We ran RPBE//rev-vdW-DF2 on HCO adsorbed on Ru(10-15) precovered with 1.2 dmpd per nm² (1.69 nm² cell, dmpd: 2,4-dimethylpentadienyl) (remark: the same calculation in rev-vdW-DF2 missed its lab check on clean surfaces) and found that its ΔEf (vs. CH4(g), H2O(g), H2(g)) is 1.50 eV.
When N_i near the SiO2/Si3N4 interface (1.1 Å into the amorphous SiO2 from interface 2, bonded to 1 N + 1 Si at charge +1, bonded to 3 Si at charge -3, Fermi level at the VBM of amorphous Si3N4, against N2 molecules) is calculated with HISS (remark: one site in one model; not checked against measurements), the ΔEf, charge state 0 is 3.57 eV and the ΔEf, charge state -1 is 4.52 eV.
When cyclo[CCCHCH(O)CH](ads) on Ir(100) is calculated with rev-vdW-DF2 (remark: this method missed its lab check), the ΔEf (vs. H2O(g), CH4(g), H2(g)) is 5.45 eV.
When SiH3SiH2SiH2 adsorbed at 2.9 CH2CHCH2 nm⁻² precoverage on the Ni-terminated δ-Ni2Si(100) surface (axes b<a<c) (surface cell area 1.05 nm²) is calculated with RPBE//rev-vdW-DF2 (remark: the same calculation in rev-vdW-DF2 missed its lab check on clean surfaces; the layer rearranges into a higher form than its reference, and a lower one may exist; an adsorbate has partly split), the formation energy relative to SiH4(g) and H2(g) is -0.04 eV and the adsorption energy difference from the bare surface (positive if weaker) is 2.45 eV.
We ran r2SCAN+rVV10//rev-vdW-DF2 on C2H5* on CO-precovered Mo(110), 10.7 CO nm⁻² (surface cell area 1.12 nm²) (remark: the same calculation in rev-vdW-DF2 missed its lab check on clean surfaces) and found that its formation energy relative to CH4(g) and H2(g) is 1.22 eV and its adsorption energy difference from the bare surface (positive if weaker) is 0.85 eV.
We ran r2SCAN+rVV10//rev-vdW-DF2 on Ru(acac) adsorbed on Al-terminated RuAl(100) precovered with 7.4 Al per nm² (1.61 nm² cell, acac: acetylacetonate) (remark: the same calculation in rev-vdW-DF2 missed its lab check on clean surfaces; the surface itself rearranges) and found that its ΔE_form (ref. Ru(s), CH4(g), H2O(g), H2(g)) is 3.56 eV.
We ran r2SCAN on the Ga_Si defect near the interface of SiO2 with the polar faces of GaN (2.0 Å into the amorphous SiO2 from interface 2, the N face, (000-1), of GaN against SiO2, at a site bonded to 1 N + 3 O, Fermi level at the VBM of GaN, against α-Ga and Si) (remark: one site in one model; not checked against measurements) and found that its ΔEf, charge state +1 is 4.42 eV, its ΔEf, charge state 0 is 4.05 eV and its ΔEf, charge state -1 is 4.68 eV.
We ran rev-vdW-DF2 on RhCl(CO) on O-precovered Rh(211) (15.0 O/nm²) (surface cell area 1.07 nm²) (remark: this method missed its lab check on clean surfaces; the surface itself rearranges; the layer rearranges into a higher form than its reference, and a lower one may exist; the search may have missed a lower arrangement of the layer) and found that its reaction energy of formation from solid rhodium and the gases CH4, H2O, HCl and H2 is 1.27 eV.
We ran r2SCAN+rVV10//rev-vdW-DF2 on the SiF2I adsorbate on the Si/Ti-terminated Ti5Si3(0001) facet (remark: the same calculation in rev-vdW-DF2 missed its lab check; run without spin, with rev-vdW-DF2's change with spin added; the program warned about an electronic state; some starts fell apart, so it may be short-lived) and found that its formation energy with HF(g), SiH4(g), HI(g) and H2(g) as reference species is -5.65 eV.
When cyclo[C(CH3)(NCH3)N(CH3)SiH] adsorbed on Ni/Si-terminated NiSi(010) (axes b < a < c) is calculated with r2SCAN+rVV10//rev-vdW-DF2 (remark: the same calculation in rev-vdW-DF2 missed its lab check; some starts fell apart, so it may be short-lived), the formation energy with CH4(g), NH3(g), SiH4(g) and H2(g) as reference species is 2.83 eV.
We ran optB88-vdW//rev-vdW-DF2 on SiF2N(CH3)2 on the Si-terminated (110) surface of Mo5Si3 (remark: the same calculation in rev-vdW-DF2 missed its lab check) and found that its ΔEf (references: CH4(g), NH3(g), SiH4(g), HF(g), H2(g)) is -2.70 eV.
When self-trapped holes (a peroxide at charge +2) in amorphous In-Zn oxide (In:Zn = 5:1) (localized on atoms within a few Å of an O site at the valence band maximum, initial O–In 2.16, 2.16, 2.25, 2.49 Å, EF = E_CBM, referenced to the defect-free film) is calculated with HSE06 (remark: a learned potential made the glass; not checked against measurements, and a related check on crystals missed; a single hole may be bound too weakly; one site in one model), the ΔEf (charge +1) is 1.35 eV.
We ran rev-vdW-DF2 on SiH3SiHSiH3/Si-terminated TaSi2(10-12) with an I precoverage of 6.5 nm⁻² (surface cell area 1.53 nm²) (remark: this method missed its lab check on clean surfaces; the surface itself rearranges; the layer rearranges into a higher form than its reference, and a lower one may exist; an adsorbate has partly split; the search may have missed a lower arrangement of the layer) and found that its formation energy relative to SiH4(g) and H2(g) is 0.49 eV.
When an Al vacancy in the interfacial region of pseudomorphic Al0.5Ga0.5N on GaN(0001) (1.6 Å into the Al0.5Ga0.5N from interface 1, the Ga face, (0001), of GaN against Al0.5Ga0.5N, at a site bonded to 4 N, Fermi level at the VBM of GaN, against fcc Al) is calculated with r2SCAN (remark: one site in one model; not checked against measurements), the ΔEf, charge state 0 is 9.29 eV, the ΔEf, charge state -1 is 10.19 eV, the ΔEf, charge state -2 is 11.50 eV and the ΔEf, charge state -3 is 13.14 eV.
When AlH(CH3) adsorbed on Al/Ir-terminated IrAl(110) precovered with 15.6 Ir per nm² (1.02 nm² cell) is calculated with r2SCAN+rVV10//rev-vdW-DF2 (remark: the same calculation in rev-vdW-DF2 missed its lab check on clean surfaces; a bond is so stretched that an adsorbate may be little more than its pieces; an adsorbed state may be short-lived), the formation energy relative to Al(s) and CH4(g) is -2.53 eV and the adsorption energy difference from the bare surface (positive if weaker) is -0.42 eV.
When N on O's site near the interface of amorphous SiO2 on amorphous InGaZnO4 (0.8 Å into the amorphous InGaZnO4 from interface 1, at a site bonded to 1 Ga + 1 In + 1 Si, Fermi level at the VBM of amorphous InGaZnO4, against N2 molecules and O2 molecules) is calculated with HSE06 (remark: one site in one model; not checked against measurements), the ΔEf, charge state 0 is 4.60 eV and the ΔEf, charge state -1 is 6.79 eV.